Computed values

PBE+U gives V6ReO12 in R-3 a lattice constant a of 9.119 Å and a lattice constant c of 8.458 Å.
PBE predicts that TiFe₂Co₂Ni₇ in #115 (with the lattice vectors of MnFe₂Co₂Ni₇) (remark: doubtful) has a net moment of 0.97 μB per atom.
PET-OMat-S (machine-learned potential) gives Ga₅P₃As₂ in #160 a bulk modulus of 68 GPa.
GLLB-SC gives Zn2SSe in P3m1 (-1.5% biaxial strain in the (0001) plane) a theoretical smallest direct gap of 2.882 eV.